First-principles data

With rev-vdW-DF2, we obtain for SiH₃Cl adsorbed on Si-terminated PtSi(011) (axes b < a < c) precovered with 15.8 Si per nm² (cell cross-section 1.58 nm^2) (remark: the search may have missed a lower arrangement of the layer) a Si–H bond distance in the adsorbate of 1.49 angstrom and a Si–Cl bond distance in the adsorbate of 2.08 angstrom.
Calculations on SiH₃Cl adsorbate on tetragonal WSi₂(112) (Si termination) precovered with N(CH₃)₂ at 4.0 nm⁻² (cell cross-section 1.24 nm^2) with rev-vdW-DF2 yield a Si–H bond distance in the adsorbate of 1.49 angstrom and a Si–Cl bond distance in the adsorbate of 2.07 angstrom.